Computed values

α-cristobalite SiO₂(101) with 4.9 single Si-OH groups per nm², etch step (*O)3Si(OH) + COF2(g) → (*O)3SiF + COF(OH)(g) (COF2 replacing OH), 1.63 nm² supercell | transition-state theory on rev-vdW-DF2//r2SCAN+rVV10 (remark: r2SCAN+rVV10 missed its lab check on barriers) | log10 r (r in s⁻¹ per free site) from the gas phase at 1 Torr, 25 °C -12.7 | log10 r (r in s⁻¹ per free site) from the gas phase at 1 Torr, 250 °C -7.3 | log10 r (r in s⁻¹ per free site) from the gas phase at 1 Torr, 600 °C -4.3 | log10 of the kinetic constant in s⁻¹ for the adsorbed molecule passing over the barrier at 25 °C -6.7 | log10 of the kinetic constant in s⁻¹ for the adsorbed molecule passing over the barrier at 250 °C 0.8 | log10 of the kinetic constant in s⁻¹ for the adsorbed molecule passing over the barrier at 600 °C 4.7